Calculated properties

clean GaN (101̄0) facet, reaction Ga(CH3)3(g) → Ga(CH3)2* + CH3* (dissociative adsorption; Ga(CH3)2 goes to the N atom and CH3 to the B atom) at two bonded surface atoms (bare B and bare N), 1.32 nm² cell
functional: transition-state theory on rev-vdW-DF2//r2SCAN+rVV10
remark: r2SCAN+rVV10 missed its lab check on barriers
log10 of the rate in s⁻¹ per unoccupied site for gas-phase reactant at 1 Torr crossing the barrier at 700 °C: 0.1
log10 of the rate in s⁻¹ per unoccupied site for gas-phase reactant at 1 Torr crossing the barrier at 900 °C: 0.0
log10 of the rate in s⁻¹ per unoccupied site for gas-phase reactant at 1 Torr crossing the barrier at 1100 °C: -0.1
log10 of the rate constant in s⁻¹ from the adsorbed state at 700 °C: 8.1
log10 of the rate constant in s⁻¹ from the adsorbed state at 900 °C: 8.8
log10 of the rate constant in s⁻¹ from the adsorbed state at 1100 °C: 9.3

SiCl₃CH₃(a) → SiCl₂CH₃(a) + Cl(a) on CoSi₂(110)-Co/Si
functional: harmonic transition-state theory on RPBE//rev-vdW-DF2
log10 of the reverse rate constant in s⁻¹ at 300 °C, per site at unit coverages: 0.3
log10 of the reactive sticking coefficient at 300 °C: -15.8

reaction SiH2I2* → SiH2I* + I* on Si-terminated C54-TiSi2(111) precovered with 3.9 (Cp) per nm², 1.82 nm² cell
functional: RPBE//rev-vdW-DF2
remark: an adsorbed state may be short-lived; it may split as it lands; the layer has a lower arrangement that the search missed; the barrier may be far too high, as the top wasn't joined to the reactant; no saddle, as the path falls straight to the products; the reactant is unbound in this method, so this means little
maximum energy along the proposed reaction path, relative to the adsorbed reactant: 1.98 eV

amorphous In-Zn-O with In:Zn = 5:1, In atom (bonded to 6 O at 2.07 to 2.43 Å), defect-free, quenched sample 4
functional: HSE06 on r2SCAN geometries
remark: such values missed their lab check, which had only other elements; a learned potential made the glass
¹¹⁵In quadrupolar coupling constant C_Q: 190 MHz

carbon (Fd3̄m), Al_C–Al_C pair, in its lowest form at each charge
functional: DD-r2SCAN
relaxation volume in charge state +1 with the Fermi level at the valence band maximum: 16.0 Å³
relaxation volume at charge +1, Fermi level at the bottom of the conduction band: 16.8 Å³
lower bound over defect orientations of the formation energy change per unit tensile biaxial strain in the (001) plane, charge +1, Fermi level at VBM: -881 meV/%
biaxial strain coefficient of the defect formation energy ((001) plane, tensile positive), highest value over all orientations, charge state +1, Fermi energy at the valence-band edge: -810 meV/%
strain derivative of the defect formation energy for uniaxial stress along [110] (tensile strain positive), charge state +1, E_F at the VBM, minimum over defect orientations: -585 meV/%
maximum strain derivative of the defect formation energy over orientations, uniaxial tension along [110], charge state +1, Fermi level at the VBM: -286 meV/%

monoclinic zirconia, C_O–C_O pair, charge -1, spin 1/2, on the O site with 4 Zr at a mean 2.21 Å and the O site with 3 Zr at a mean 2.09 Å, about C1 symmetry, nucleus: Zr with 6 O at 2.03 to 2.51 Å and 1 C at 2.26 Å, 2.26 Å from the atom with the most spin
functional: r2SCAN on HSE06 geometries
remark: this charge is never the stable one
Voronoi spin population of the atom: 0.093 electrons

HZO (Pc), Mn_Hf, polar orthorhombic phase, Hf and Zr in alternate (001) planes, charge +1, spin 2, about C1 symmetry, nucleus: O with 1 Mn at 1.87 Å and 2 Zr at 2.07 to 2.22 Å, 1.87 Å from the atom with the most spin
functional: r2SCAN on HSE06 geometries
remark: a state with opposed spins is lower; the ground state is unsure
quadrupolar coupling constant χ of oxygen-17: -4.54 MHz
Voronoi spin population of the atom: 0.034 electrons

RhAl (Pm-3m), Ti migration by the vacancy mechanism, on Rh's site, paired with a vacancy of Rh
functional: DFT (r2SCAN)
Q_B(Ti, TS) from Bader charge analysis: 0.83 e
magnetic moment of Ti at the transition state: 1.24 μ_B
V_rel (saddle point): 7.5 Å³
shortest Ti-Al interatomic distance at the saddle point: 2.53 Å
shortest Ti-Rh interatomic distance at the saddle point: 2.91 Å

silicon-rich amorphous SiN:H network in which H makes up 13% of the atoms (Si₅₂N₅₆H₁₆ cell), one H2 molecule
functional: transition-state theory on r2SCAN+rVV10
remark: not checked against measurements; the glass is a bond-switching model; uncertain by an order of magnitude or more; a real film may be far more permeable; in some cells what the saddle joins is unconfirmed, or a lower path may be missing, or the top is approximate, as no saddle converged
log10 of the permeability coefficient in mol/(m·s·Pa) at infinite dilution and 25 °C, median over 5 simulation cells: -42.2
log10 of the permeability coefficient in mol/(m·s·Pa) at infinite dilution and 200 °C, median over 5 simulation cells: -31.5
log10 of the permeability coefficient in mol/(m·s·Pa) at infinite dilution and 400 °C, median over 5 simulation cells: -26.1

a-InGaZnO (In:Ga:Zn = 1:2:1), 15 O atoms (those within 4 Å of the defect) at an O vacancy holding one H (charge -1; as H on metal; the missing O was bonded to 1 In, 1 Ga and 1 Zn; nearest metals Zn at 1.7 Å, Ga at 1.9 Å, In at 2.6 Å, Ga at 3.0 Å and Ga at 3.4 Å)
functional: DFT (r2SCAN)
remark: not checked against measurements; a learned potential made the glass; it may ionize in a larger cell; metals trap two of the electrons, and in HSE06 such forms are almost never as stable as charge +1; without the cell's charged background, about 0.2 eV higher per unit of positive charge
mean O 1s binding energy shift in the initial-state approximation, relative to the same atoms without the defect: -0.19 eV

IrSi (Pnma), Au migration by the vacancy mechanism, on Si's site, paired with a vacancy of Si, axes b < a < c
functional: optB86b-vdW on r2SCAN geometries
remark: not checked against measurements
impurity–vacancy binding energy (positive if attractive): 0.53 eV

bare (0001)-oriented cobalt surface, W atom (in Cl3OW; bonded to O and 3 Cl, and to 3 Co of the surface) of reacted WOCl4 (split into Cl3OW (on Co) and Cl (on Co)), coverage 1.19 per nm²
functional: RPBE ΔSCF on r2SCAN+rVV10 geometries
remark: its lab check passed, but had no case like this; its calibration, in a metal, may not carry over; other products may be lower; less sure for a transition metal in a compound
W 4f7/2 BE (vs. E_F, one-point calibration to experiment): 32.57 eV

an extra Sn atom in hydrogenated amorphous silicon carbide (SiC:H) with 42% H, charge 0, mean over cells
functional: DFT (r2SCAN)
remark: the glass is a bond-switching model
N↑ − N↓ at the saddle point of migration: 0.0 μ_B
d_min(Sn–X), X = any atom, migration saddle point: 1.99 Å
saddle-point strain energy of the amorphous network during migration: 2.96 eV

bare Mo(110), C atom (bonded to 2 H and 2 C; one of 2 alike) of intact adsorbed (benzene)(1,3-cyclohexadiene)ruthenium, coverage 0.89 per nm²
functional: r2SCAN ΔSCF on r2SCAN+rVV10 geometries
remark: not checked against measurements; partly dissociated, with a bond stretched by over 18%
core-level C 1s binding-energy shift (relative to C bonded to 2 H and 2 C in gaseous Ru(C6H6)(chd), after adding the adsorbate-free surface's work function): -0.12 eV
initial-state part of the C 1s shift (relative to C bonded to 2 H and 2 C in gaseous Ru(C6H6)(chd), after adding the adsorbate-free surface's work function): 1.85 eV
final-state (screening) part of the C 1s shift (relative to C bonded to 2 H and 2 C in gaseous Ru(C6H6)(chd), after adding the adsorbate-free surface's work function): -1.97 eV

anatase (titanium dioxide), Zn_Ti, net spin 1 μB at charge +1 and 0 μB at charge 0
functional: DD-r2SCAN
remark: the same atoms are lower as another defect
ΔQ (+1/0): 2.61 amu^½ Å
maximum ionic displacement between the +1 and 0 charge states: 0.21 Å

unpassivated Si₀.₅Ge₀.₅(100), p(2×2) buckled-dimer reconstruction, etch step CH3F(g) → CH3 (on 1 Ge) + F (on 1 Si) (CH3F breaking its C-F bond), 1.22 nm² cell
functional: HSE06-D3(BJ)//r2SCAN+rVV10
remark: its k-points omit Γ, so the gap may be too wide; one random arrangement of the alloy
calculated initial thin-slab band gap including surface states: 0.92 eV
highest occupied level of the slab relative to the vacuum level before reaction: -5.42 eV
vacuum-aligned LUMO level of the starting slab: -4.51 eV
calculated thin-slab bandgap (transition state, surface states included): 0.94 eV
calculated band gap of the thin slab with adsorbed products, including surface states: 0.81 eV

P diffusion along the coincident-site Cu(111)/TaN(0001) heterointerface (Ta-terminated, WC-type TaN), matched at 4:3 surface cells, rotated by 30°, TaN strained by -0.6% and -0.6%
functional: RPBE
remark: the same calculation in r2SCAN missed its lab check; an idealized interface
excess energy of P on a substitutional site over the most favorable P configuration there: 0.00 eV
relative energy of the substitutional P–vacancy pair on Cu sites, referenced to the most stable P state there: 0.06 eV
ΔE_int for P (interstitial or interstitialcy, relative to the most stable P state there): 0.02 eV

gaseous In(MeCp)Me, name: methyl(methylcyclopentadienyl)indium
functional: CCSD(T)//ωB97X-D3(BJ)
remark: not checked against measurements
vertical ionization energy: 6.43 eV
adiabatic ionization energy: 5.75 eV
vertical electron affinity (VEA): 1.09 eV
AEA (anion rearranges): 1.80 eV
VDE of the anion after isomerisation: 2.48 eV

CH₃C(C)NC_ad on the CoAl(110) facet terminated by both Al and Co and already bearing I adatoms at an areal density of 2.2 nm⁻², 0.91 nm² cell
functional: optB88-vdW//rev-vdW-DF2
remark: the same calculation in rev-vdW-DF2 missed its lab check on clean surfaces; the program warned about an electronic state
ΔE_ads relative to the clean surface (positive = weaker adsorption): -0.07 eV

gaseous BH(tBu)2, name: bis(tert-butyl)borane
functional: ωB97M-V//ωB97X-D3(BJ)
remark: more diffuse functions might bind the anion more; the ion is at best metastable
B 2p AO contribution to the excess-electron MO (optimized anion): 81 %
C 2p AO contribution to the excess-electron MO (optimized anion): 4 %
C 2s AO contribution to the excess-electron MO (optimized anion): 4 %
excess-electron MO fraction outside the free atoms' occupied AO shells (optimized anion): 4 %
RMS orbital radius of the additional electron in the relaxed negative ion: 2.4 Å

fluorine incorporated in place of oxygen in an amorphous InGaZnO₄ network quenched at 270 kelvin per picosecond, at an O site originally bonded to Ga at 1.90 Å, Ga at 2.04 Å, In at 2.12 Å, In at 2.30 Å
functional: DFT (r2SCAN)
remark: a learned potential made the glass; not checked against measurements; one site in one model; includes a lasting rearrangement of the glass
Fermi level, counted upwards from the conduction band minimum, at which the ion takes two electrons and parts into a neutral O vacancy and a distant ion (charge +1): 0.90 eV

a-SiO₂ with 4.1 OH/nm², etch step (*O)SiF3 + HF(g) + NH3(g) → *OH + NH3(g) + SiF4(g) (HF breaking the last Si-O back bond, with NH3 as the proton's relay; once the site has reacted with 1 HF), at a site where one Si atom starts bonded to F at 1.56, F at 1.57, F at 1.57, O at 1.59 Å, 1.45 nm² cell
functional: ωB97M-V//r2SCAN+rVV10
remark: r2SCAN+rVV10 missed its lab check on barriers; a barrierless path may exist; a higher saddle may lie on the way; one patch of a glass that a learned potential made; one site of one small amorphous model; the saddle covers only a later part of the step; the surface is metastable, as it has a lower form
activation energy from the initial state: 0.56 eV
E_TS − E_separated reactants: -0.95 eV

orthorhombic (Pca2_1) Hf₀.₅Zr₀.₅O₂(001) ferroelectric capacitor with Ti-terminated TiN(111) electrodes at zero bias, 8 cation planes thick, ordered alloy, rock-salt TiN strained to fit the film, abrupt single-domain model, polarization counted from cubic fluorite, with 1/2 O removed and 1/2 N added for each outermost cation at its top interface
functional: PBEsol on r2SCAN+rVV10 geometries
remark: not checked against measurements
ferroelectric modulation of the two-interface mean electron barrier (P↑ minus P↓): -0.01 eV
excess energy of the P↑ state over the P↓ state: -0.09 J/m2

copper (Fm3̄m), (111) cleavage with Ru replacing Cu atoms at the fracture plane, 18.09 Ru per nm² or 1 per primitive cell of the plane, neutral cell, cut between atomic planes 2.06 Å apart
functional: DFT (r2SCAN)
unrelaxed separation energy at an opening displacement of 0.25 Å: 0.347 J/m2
unrelaxed separation energy at an opening displacement of 0.45 Å: 0.848 J/m2
unrelaxed separation energy at an opening displacement of 0.65 Å: 1.389 J/m2
unrelaxed separation energy at an opening displacement of 0.9 Å: 1.985 J/m2
unrelaxed separation energy at an opening displacement of 1.4 Å: 2.798 J/m2
unrelaxed separation energy at an opening displacement of 2.2 Å: 3.381 J/m2